Calculated properties

With r2SCAN+rVV10, we obtain for a polar Pca2_1 ZrO2(111) slab between the (0001) faces of two ruthenium electrodes shorted together (10 cation planes thick, hcp Ru strained to fit the film, abrupt single-domain model, polarization counted from cubic fluorite, at the interface that the polarization points toward) (remark: not checked against measurements) a height of the first electrode layer above the film's outermost cations of 2.80 Å, a rumpling of the electrode's first atomic plane of 0.15 Å, an electrode Bader charge (half nearest the interface) of -0.71 e/nm², an average Bader charge per O atom in the film's outermost O layer of -1.28 e and a height of the film's outermost O atom relative to its last cation plane of 0.80 Å.
Calculations on a shorted capacitor of wurtzite Al0.86B0.14N (0001) between Ta-ended TaN(111) electrodes (8 cation planes thick, ordered alloy with zigzag chains of the rarer cation, rock-salt TaN strained to fit the film, single domain, at the interface that the polarization points toward) with r2SCAN+rVV10 (remark: not checked against measurements; an interface reacted; the film reconstructed here) yield a height of the first electrode layer above the film's outermost cations of 2.51 Å, a rumpling of the electrode's first atomic plane of 0.36 Å, an electrode Bader charge (half nearest the interface) of -0.17 e/nm², an average Bader charge per N atom in the film's outermost N layer of -2.33 e and a height of the film's outermost N atom relative to its last cation plane of 1.15 Å.
With r2SCAN+rVV10, we obtain for a shorted capacitor of polar (Pca21) Hf0.5Zr0.5O2 (001) between N-ended TiN(111) electrodes (8 cation planes thick, ordered alloy, rock-salt TiN strained to fit the film, abrupt single-domain model, polarization counted from cubic fluorite, with 1/2 O added and 1/2 H added for each outermost cation at its top interface, polarized away from the top interface, at the interface that the polarization points away from) (remark: not checked against measurements; an electrode reconstructed; the film reconstructed here) a height of the first electrode layer above the film's outermost cations of 3.57 Å, a rumpling of the electrode's first atomic plane of 0.44 Å, an electrode Bader charge (half nearest the interface) of 5.21 e/nm², an average Bader charge per H atom in the film's outermost H layer of 0.48 e, an average Bader charge per O atom in the film's outermost O layer of -1.30 e and a height of the film's outermost H atom relative to its last cation plane of 2.73 Å.
With r2SCAN+rVV10, we obtain for a RuAl(110)/FE-Hf0.5Zr0.5O2(001) (Pca2_1)/RuAl(110) junction at zero bias (short circuit) (8 cation planes thick, ordered alloy, CsCl-type RuAl strained to fit the film, abrupt single-domain model, polarization counted from cubic fluorite, with 1/2 F added for each outermost cation at its top interface, polarized away from the top interface, at the interface that the polarization points away from) (remark: not checked against measurements) a height of the first electrode layer above the film's outermost cations of 3.06 Å, a rumpling of the electrode's first atomic plane of 0.79 Å, an electrode Bader charge (half nearest the interface) of 6.37 e/nm², an average Bader charge per F atom in the film's outermost F layer of -0.84 e, an average Bader charge per O atom in the film's outermost O layer of -1.39 e and a height of the film's outermost F atom relative to its last cation plane of 1.51 Å.
Calculations on the Mo(110)/w-Al0.67Sc0.33N(0001)/Mo(110) capacitor in short circuit (8 cation planes thick, ordered alloy with zigzag chains of the rarer cation, bcc Mo strained to fit the film, single domain, with Ti in place of the metal of the electrode's first plane at its top interface, polarized away from the top interface, at the interface that the polarization points toward) with r2SCAN+rVV10 (remark: not checked against measurements) yield a height of the first electrode layer above the film's outermost cations of 2.58 Å, a rumpling of the electrode's first atomic plane of 0.47 Å, an electrode Bader charge (half nearest the interface) of -3.37 e/nm², an average Bader charge per N atom in the film's outermost N layer of -2.21 e and a height of the film's outermost N atom relative to its last cation plane of -0.31 Å.
Calculations on a shorted capacitor of polar (Pca21) Hf0.5Zr0.5O2 (111) between Ru(0001) electrodes (6 cation planes thick, ordered alloy, hcp Ru strained to fit the film, abrupt single-domain model, polarization counted from cubic fluorite, with In in place of all the outermost cations and 1/2 O removed for each outermost cation at its top interface, polarized away from the top interface, at the interface that the polarization points away from) with r2SCAN+rVV10 (remark: not checked against measurements; the film reconstructed here) yield a height of the first electrode layer above the film's outermost cations of 2.75 Å, a rumpling of the electrode's first atomic plane of 0.14 Å, an electrode Bader charge (half nearest the interface) of 2.30 e/nm², an average Bader charge per O atom in the film's outermost O layer of -1.04 e and a height of the film's outermost O atom relative to its last cation plane of 1.62 Å.